Simulation summary

Ba3GeO5 [#130] by DFT-r2SCAN -> √⟨u²⟩ per Cartesian component for Ba at 0 K 0.038 angstrom, √⟨u²⟩ per Cartesian component for Ge at 0 K 0.037 angstrom, √⟨u²⟩ per Cartesian component for O at 0 K 0.068 angstrom
GeO [Pmn21], at 600 K by r²SCAN+rVV10 -> median mean free path of heat carriers 18 nm, median heat-carrier speed 2.8 km s⁻¹, median phonon lifetime (heat-carrying modes) 6.2 ps